M-DyNbO4 by DFT (PBEsol) => atomic volume 12.1 Å³/atom
CoGeHf(001) surface in No. 62, slab thickness = 14.2 Å by r2SCAN meta-GGA => N(E) within ~0.2 eV of E_F 0.811 states/eV per atom